Simulation summary

Q: What does DFT-LDA give for Ta3ZrW2 [P4/mmm] (+3% uniaxial strain along [001], other dimensions held)?
A: The density of states within about 0.2 eV of the Fermi level is 0.952 states/eV per atom, the energy relative to the unstrained cell is 13.24 meV/atom and the uniaxial stress, positive in tension is 8.145 GPa.

Q: What does rSCAN give for fluorite-type LuH2 [Fm-3m]?
A: The density of states within about 0.2 eV of the Fermi level is 0.181 states/eV per atom and the mean Fermi velocity is 7.700 10⁵ m/s.

Q: What does GGA-PBEsol give for TiNbRu2 [P4/mmm, no. 123]?
A: The density of states within about 0.2 eV of the Fermi level is 1.023 states/eV per atom, the mean Fermi velocity is 3.234 10⁵ m/s, the shear modulus (Hill average) is 73.86 GPa, the Young's modulus (Hill average) is 201.3 GPa, the elastic constant C11 is 348.2 GPa and the elastic constant C12 is 175.6 GPa.

Q: What does GGA-PBEsol give for Co3Ga2Al [P4/mmm, no. 123]?
A: The density of states within about 0.2 eV of the Fermi level is 0.629 states/eV per atom, the shear modulus (Hill average) is 92.22 GPa, the Young's modulus (Hill average) is 239.7 GPa, the elastic constant C11 is 268.1 GPa, the elastic constant C12 is 167.8 GPa and the elastic constant C13 is 161.5 GPa.

Task: estimate the MN15-L result for hcp rhodium metal [P63/mmc, no. 194] (P = 8 GPa).
Answer: density of states within about 0.2 eV of the Fermi level 1.573 states/eV per atom

Task: estimate the PBEsol+SOC result for Ir7Ga [Fm-3m].
Answer: density of states within about 0.2 eV of the Fermi level 0.867 states/eV per atom

Q: What does r2SCAN meta-GGA give for L12 TiRh3?
A: The density of states within about 0.2 eV of the Fermi level is 0.851 states/eV per atom and the mean Fermi velocity is 4.327 10⁵ m/s.

Task: estimate the r2SCAN+rVV10 result for ordered VS0.5Se0.5Te [P3m1, no. 156].
Answer: density of states within about 0.2 eV of the Fermi level 0.666 states/eV per atom, spin polarisation near the Fermi level 78.79 % and largest spin moment on one atom 1.439 μB

Task: estimate the r2SCAN meta-GGA result for MgSc3Mn2 [P4/mmm, no. 123] (remark: doubtful: it relaxed to a cell whose proportions differ from the given one's by over 8%).
Answer: density of states within about 0.2 eV of the Fermi level 1.003 states/eV per atom, spin polarisation near the Fermi level -29.13 %, shear modulus (Hill average) 33.34 GPa, Young's modulus (Hill average) 83.33 GPa, elastic constant C11 90.74 GPa and elastic constant C12 40.21 GPa

Q: What does HSE06 hybrid DFT give for TiTa2C2 [Immm]?
A: The density of states within about 0.2 eV of the Fermi level is 0.326 states/eV per atom, the shear modulus (Hill average) is 125.7 GPa, the Young's modulus (Hill average) is 319.8 GPa, the Poisson's ratio (Hill average) is 0.272, the longitudinal speed of sound in a polycrystal is 5.929 km/s and the transverse speed of sound in a polycrystal is 3.317 km/s.

Task: estimate the r2SCAN+SOC result for Y2ScCu3 [P4/mmm, no. 123].
Answer: density of states within about 0.2 eV of the Fermi level 0.573 states/eV per atom

Q: What does TM give for W2RuNi [P4/mmm]?
A: The density of states within about 0.2 eV of the Fermi level is 0.551 states/eV per atom and the mean Fermi velocity is 5.058 10⁵ m/s.

Q: What does MS1 give for Sc6Al2CN [Fm-3m, no. 225] (ε = +2.4% along [111], all other strain components zero)?
A: The density of states within about 0.2 eV of the Fermi level is 0.331 states/eV per atom, the energy relative to the unstrained cell is 5.741 meV/atom and the uniaxial stress, positive in tension is 4.846 GPa.

Task: estimate the HSE06 hybrid DFT result for AgAuSn8 [C222] (-1% biaxial strain in the (100) plane).
Answer: density of states within about 0.2 eV of the Fermi level 0.406 states/eV per atom and mean in-plane stress, positive in tension -0.880 GPa

Task: estimate the PBEsol+SOC result for TaMo3 [Fm-3m].
Answer: density of states within about 0.2 eV of the Fermi level 0.501 states/eV per atom and mean Fermi velocity 6.684 10⁵ m/s

Q: What does DFT-LDA give for AuAg2Zn [P4/mmm, no. 123]?
A: The density of states within about 0.2 eV of the Fermi level is 0.293 states/eV per atom and the mean Fermi velocity is 10.62 10⁵ m/s.

Q: What does r2SCAN meta-GGA give for LaAgSi [I-4m2, no. 119]?
A: The density of states within about 0.2 eV of the Fermi level is 0.666 states/eV per atom, the Drude plasma energy (mean over directions) is 2.630 eV, the Drude plasma energy (in the basal plane) is 2.967 eV, the Drude plasma energy (along c) is 1.772 eV, the resistivity times mean free path, ρλ (mean over directions) is 23.79 10⁻¹⁶ Ω m² and the resistivity times mean free path, ρλ (in the basal plane) is 18.78 10⁻¹⁶ Ω m².

Q: What does BEEF-vdW give for Zn2GeSiBiSb3 [P1, no. 1]?
A: The density of states within about 0.2 eV of the Fermi level is 0.034 states/eV per atom.

Task: estimate the HSE06 hybrid DFT result for Ca2Mg3Al [R-3m, no. 166].
Answer: density of states within about 0.2 eV of the Fermi level 0.446 states/eV per atom

Q: What does r2SCAN meta-GGA give for AlB2-type ScZn2?
A: The density of states within about 0.2 eV of the Fermi level is 0.600 states/eV per atom, the mean Fermi velocity is 5.309 10⁵ m/s, the Drude plasma energy (mean over directions) is 5.674 eV, the Drude plasma energy (in the basal plane) is 4.885 eV, the Drude plasma energy (along c) is 6.990 eV and the resistivity times mean free path, ρλ (mean over directions) is 9.918 10⁻¹⁶ Ω m².

Task: estimate the DFT-LDA result for BaPt2Cu3 [P6/mmm].
Answer: density of states within about 0.2 eV of the Fermi level 0.320 states/eV per atom

Task: estimate the GGA-PBEsol result for PtCoO2 delafossite (sheared by +0.75% between the [0001] and [11-20] axes).
Answer: density of states within about 0.2 eV of the Fermi level 0.176 states/eV per atom, mean Fermi velocity 6.272 10⁵ m/s, Drude plasma energy (mean over directions) 4.585 eV, resistivity times mean free path, ρλ (mean over directions) 21.54 10⁻¹⁶ Ω m², energy relative to the unstrained cell 0.150 meV/atom and shear stress 0.634 GPa

Task: estimate the r2SCAN+SOC result for Zr2PdSb3 [P-4m2, no. 115].
Answer: density of states within about 0.2 eV of the Fermi level 0.460 states/eV per atom

Q: What does HISS+SOC give for ordered InSn0.5Ge0.5Se2 [P2/m, no. 10]?
A: The density of states within about 0.2 eV of the Fermi level is 0.347 states/eV per atom.

Q: What does mBEEF give for TaW3 [Immm, no. 71] (biaxial ε_∥ = -1%, (001) plane)?
A: The density of states within about 0.2 eV of the Fermi level is 0.359 states/eV per atom, the mean Fermi velocity is 8.358 10⁵ m/s, the energy relative to the unstrained cell is 5.249 meV/atom and the mean in-plane stress, positive in tension is -5.201 GPa.

Q: What does DFT-LDA give for NbRu3Al2 [Cmmm, no. 65]?
A: The density of states within about 0.2 eV of the Fermi level is 0.364 states/eV per atom.

Task: estimate the HSE06 hybrid DFT result for LaNiCuGa [R3m, no. 160] (ε = +3% along [1-100], all other strain components zero).
Answer: density of states within about 0.2 eV of the Fermi level 0.616 states/eV per atom, mean Fermi velocity 4.458 10⁵ m/s, energy relative to the unstrained cell 6.948 meV/atom and uniaxial stress, positive in tension 3.810 GPa

Q: What does DFT-LDA give for EuAg5 [F-43m]?
A: The density of states within about 0.2 eV of the Fermi level is 0.805 states/eV per atom, the spin polarisation near the Fermi level is 43.02 % and the largest spin moment on one atom is 6.684 μB.

Q: What does DFT-LDA give for HfTi2In [P4/mmm, no. 123]?
A: The density of states within about 0.2 eV of the Fermi level is 0.939 states/eV per atom.

Q: What does rev-vdW-DF2 give for NbNiSi [Imma, no. 74]?
A: The density of states within about 0.2 eV of the Fermi level is 0.685 states/eV per atom.

Task: estimate the BLYP result for SrPdAg4 [F-43m, no. 216].
Answer: density of states within about 0.2 eV of the Fermi level 0.258 states/eV per atom

Q: What does HSE06 hybrid DFT give for ordered Hf0.5Zr0.5TiSi [Cm, no. 8]?
A: The density of states within about 0.2 eV of the Fermi level is 0.345 states/eV per atom.